According to HSE06 hybrid DFT, a sheet of TiSnPtSe6 (P312) (4 layers) has an E_vac − E_CBM of 5.15 eV.
At the r2SCAN meta-GGA level, a gold-for-mercury substitution in AgCuHgSiSe4 (I-4, no. 82) (1 out of 4) shows a substitution energy of 0.80 eV.
At the DFT-LDA level, a bismuth-for-manganese substitution in MnIn2S2Se2 (Cm, no. 8) (1 out of 4) (remark: doubtful: it includes the strain energy of another functional's geometry) shows a substitution energy of 1.30 eV.
At the r2SCAN meta-GGA level, a neutral Te vacancy (site 4 of 4) in Mg2Zn5Te7 (Imm2) (28-atom cell) shows an average nearest-neighbor outward relaxation at the defect site of -0.065 Å and a maximum host-atom displacement of 1.091 Å.
According to DFT (PBEsol), CsRu2As2 (I4/mmm, no. 139) has a compression modulus of 43 GPa.
According to HSE06 hybrid DFT, a (1 1 0) slab of V3Cr (P4/mmm, no. 123) (8.2 Å thick film) (remark: doubtful: it includes the strain energy of another functional's geometry) has a γ_surf of 2.79 J/m^2.
At the r2SCAN meta-GGA level, a phosphorus-for-arsenic substitution in EuAuAs (P63/mmc, no. 194) (1 out of 8) shows a DOS near EF (about ±0.4 eV) of 1.542 states/eV per atom, a spin polarisation near the Fermi level of 96.38 %, a net magnetic moment of the simulation cell (spin only) of 55.9 Bohr magnetons and a largest local spin magnetic moment μ_spin of 6.909 Bohr magnetons.
According to HISS, a (100) film of AgBS2 (about 13 Å thick (on the ordered crystal's own axes), with O for the outermost S) has a computed band gap Eg of 2.77 eV.